N2 on (2×1) Si0.5Ge0.5(100) with the dimer dangling bonds saturated by hydrogen, one H per dimer atom, molecularly adsorbed at 0.82 per nm² by r2SCAN+rVV10 (remark: one random arrangement of the alloy) -> shortest nonbonded N···Ge distance between adsorbate N and surface Ge 3.69 Å, maximum change in N–N bond length upon adsorption 0.001 Å
NH3 on the Ge(100)-(2×1):H surface, one H on every dimer atom, molecularly adsorbed at 0.78 per nm² by r2SCAN+rVV10 -> shortest nonbonded N···Ge distance between adsorbate N and surface Ge 3.42 Å, largest N-H bond length change upon adsorption 0.001 Å